Simulation summary

formula  space group  functional  result
ScCdInO4  R3m  DFT-LDA  mean electron mass 0.25 m_e
Mo2SSe2Te  P3m1  B3LYP  computed widest gap near the Fermi level 1.460 eV; computed gap between filled and empty levels 1.460 eV